{"formula": "Ti2Nb4N3", "sg": "Cm", "case": "W substituting for Nb (site 3 of 3), 1 in 12", "xc": "rev-vdW-DF2", "remark": "doubtful: it includes the strain energy of another functional's geometry", "energy of substitution [eV]": 0.79}
{"formula": "Ge₈SSe₃Te₄", "sg": "Pm, monoclinic", "case": "substitutional arsenic on the tellurium site (As_Te) (site 4 of 4), 1 in 8", "xc": "rVV10", "energy of substitution [eV]": 0.77}
{"formula": "In₄GaN₅", "sg": "R3m, rhombohedral", "case": "substitutional antimony on the nitrogen site (Sb_N) (site 5 of 5), 1 in 15", "xc": "rev-vdW-DF2", "remark": "doubtful: it includes the strain energy of another functional's geometry", "energy of substitution [eV]": 3.59}
{"formula": "Mn3N2", "sg": "P4/mmm", "case": "O substituting for N, 1 in 16", "xc": "r2SCAN", "energy of substitution [eV]": -1.96}
{"formula": "TiPt₂SSe₅", "sg": "P3m1, trigonal", "case": "substitutional antimony on the sulfur site (Sb_S), 1 in 4", "xc": "r2SCAN", "remark": "doubtful: it includes the strain energy of another functional's geometry", "energy of substitution [eV]": 0.56}
{"formula": "Cd₃Se₂Te", "sg": "Imm2, orthorhombic", "case": "substitutional phosphorus on the selenium site (P_Se), 1 in 10", "xc": "r2SCAN", "energy of substitution [eV]": 2.21}
{"formula": "FePt₃", "sg": "P4/mmm, tetragonal", "case": "substitutional niobium on the iron site (Nb_Fe), 1 in 8", "xc": "PBEsol", "energy of substitution [eV]": -2.15}
{"formula": "Mg2RuCoSb2", "sg": "C2/c", "case": "Cu substituting for Co, 1 in 4", "xc": "HSE06", "remark": "doubtful: it includes the strain energy of another functional's geometry", "energy of substitution [eV]": -0.87}
{"formula": "chalcopyrite AgAlS2", "sg": "I-42d", "case": "Sn substituting for Ag, 1 in 8", "xc": "LDA", "remark": "doubtful: it includes the strain energy of another functional's geometry", "energy of substitution [eV]": 2.27}
{"formula": "potassium hexachloroniobate(IV)", "sg": "P4/mnc, tetragonal", "case": "substitutional iodine on the chlorine site (I_Cl) (1-fold site), 1 in 24", "xc": "LDA", "remark": "doubtful: it includes the strain energy of another functional's geometry", "energy of substitution [eV]": 1.02}
{"formula": "SnGe₅SeTe₅", "sg": "P1, triclinic", "case": "substitutional gold on the germanium site (Au_Ge) (site 4 of 5), 1 in 10", "xc": "SevenNet-0 (machine-learned potential)", "energy of substitution [eV]": 0.13}
{"formula": "HfTaNb", "sg": "P3m1, trigonal", "case": "substitutional zirconium on the niobium site (Zr_Nb), 1 in 9", "xc": "r²SCAN+D3(BJ)-ATM+SOC", "remark": "doubtful: it includes the strain energy of another functional's geometry", "energy of substitution [eV]": 0.24}
{"formula": "Pd3In", "sg": "Pm-3m", "case": "Be substituting for In, 1 in 8", "xc": "optPBE-vdW", "energy of substitution [eV]": 1.41}
{"formula": "SiGe", "sg": "P-6m2, hexagonal", "case": "substitutional tin on the germanium site (Sn_Ge) (site 1 of 3), 1 in 24", "xc": "LDA", "remark": "doubtful: it includes the strain energy of another functional's geometry", "energy of substitution [eV]": 0.44}
{"formula": "CuAu-type copper indium sulfide", "case": "substitutional arsenic on the indium site (As_In), 1 in 8", "xc": "optB86b-vdW", "remark": "doubtful: it includes the strain energy of another functional's geometry", "energy of substitution [eV]": 1.95}
{"formula": "Ca₃SiO", "sg": "Imma, orthorhombic", "case": "substitutional bismuth on the silicon site (Bi_Si), 1 in 8", "xc": "PET-OMAD-S+D3(BJ) (machine-learned potential)", "energy of substitution [eV]": -0.95}
{"formula": "Sc₂TiB₆", "sg": "P-31m, trigonal", "case": "substitutional hafnium on the scandium site (Hf_Sc), 1 in 12", "xc": "r2SCAN", "energy of substitution [eV]": -0.57}
{"formula": "kutnohorite CaMnC₂O₆", "case": "substitutional silver on the calcium site (Ag_Ca), 1 in 4", "xc": "r2SCAN", "energy of substitution [eV]": 7.10}
{"formula": "L12 PdCu₃", "sg": "Pm-3m, cubic", "case": "substitutional zirconium on the palladium site (Zr_Pd), 1 in 8", "xc": "r²SCAN+D3(BJ)-ATM", "energy of substitution [eV]": 0.57}
{"formula": "SrLaAuIn", "sg": "F-43m", "case": "Lu substituting for La, 1 in 8", "xc": "WC", "remark": "doubtful: it includes the strain energy of another functional's geometry", "energy of substitution [eV]": 0.14}
{"formula": "Ca₃Ir₂Si₄", "sg": "C2/m, monoclinic", "case": "substitutional strontium on the calcium site (Sr_Ca) (8-fold site), 1 in 9", "xc": "LDA", "remark": "doubtful: it includes the strain energy of another functional's geometry", "energy of substitution [eV]": 0.00}
{"formula": "CaYNi₂As₂", "sg": "P-3m1, trigonal", "case": "substitutional zirconium on the calcium site (Zr_Ca), 1 in 4", "xc": "PBEsol", "energy of substitution [eV]": 0.08}
{"formula": "cubic perovskite rubidium magnesium chloride", "case": "substitutional antimony on the magnesium site (Sb_Mg), 1 in 7", "xc": "r2SCAN", "energy of substitution [eV]": 6.24}
{"formula": "Mg₄PdAg₂", "sg": "R-3m, rhombohedral", "case": "substitutional platinum on the silver site (Pt_Ag), 1 in 8", "xc": "PBEsol", "energy of substitution [eV]": -1.34}
{"formula": "Mg₂AuGa₂", "sg": "C2/m, monoclinic", "case": "substitutional mercury on the gold site (Hg_Au), 1 in 6", "xc": "r²SCAN+SOC", "remark": "doubtful: it includes the strain energy of another functional's geometry", "energy of substitution [eV]": 0.98}
{"formula": "potassium hexachloromanganate(II)", "sg": "Im-3m, cubic", "case": "substitutional bromine on the chlorine site (Br_Cl), 1 in 18", "xc": "SevenNet-0+D3(BJ) (machine-learned potential)", "energy of substitution [eV]": 0.33}
{"formula": "palmierite-type strontium orthovanadate", "case": "substitutional sulfur on the oxygen site (S_O) (5-fold site), 1 in 32", "xc": "PBEsol", "energy of substitution [eV]": 3.10}
{"formula": "bismuth tungstate", "sg": "Aea2, orthorhombic", "case": "substitutional titanium on the tungsten site (Ti_W), 1 in 4", "xc": "r2SCAN", "remark": "doubtful: the cell isn't fully relaxed", "energy of substitution [eV]": 1.27}
{"formula": "double perovskite Ba₂ScSbO₆", "case": "substitutional phosphorus on the oxygen site (P_O), 1 in 24", "xc": "HSE06", "remark": "doubtful: it includes the strain energy of another functional's geometry", "energy of substitution [eV]": 7.91}
{"formula": "AlB2-type hafnium diboride", "sg": "P6/mmm, hexagonal", "case": "substitutional tellurium on the boron site (Te_B), 1 in 16", "xc": "WC", "remark": "doubtful: it includes the strain energy of another functional's geometry", "energy of substitution [eV]": 9.68}
{"formula": "Ga5Al2P4Sb3", "sg": "Cm", "case": "Ge substituting for Sb (site 2 of 3), 1 in 9", "xc": "mBEEF", "remark": "doubtful: it includes the strain energy of another functional's geometry", "energy of substitution [eV]": 0.33}
{"formula": "Cd₂Hg₂SeTe₃", "sg": "Pmm2, orthorhombic", "case": "substitutional gold on the mercury site (Au_Hg), 1 in 8", "xc": "LDA", "remark": "doubtful: it includes the strain energy of another functional's geometry", "energy of substitution [eV]": 0.76}